crystal & case & method & calculated bandgap [eV] & experiment \\
\hline
(001)-oriented rock-salt NpN surface & 19.2 Å thick & DFT-LDA & 0.0 & bulk NpN (NaCl type, Fm-3m): band gap 0 eV (metallic, no gap) \\